Calculated properties

| Formula | Space group | Case | Method | Result |
|---|---|---|---|---|
| YAlN2 (yttrium aluminum nitride) | P3m1, no. 156 | -3% axial strain in the [1-100] direction | r2SCAN meta-GGA | average strain perpendicular to the loading direction 0.959 % |
| Co-Pd-Pt-Ni compound Co2PdPtNi8 | C2/m, no. 12 | - | r2SCAN meta-GGA | density of states within about 0.4 eV of the Fermi energy 1.013 states/eV per atom; spin polarization near EF -73.47 %; highest Gamma-point phonon wavenumber of the calculated cell 282.8 1/cm; maximum site-projected spin moment 2.063 Bohr magnetons |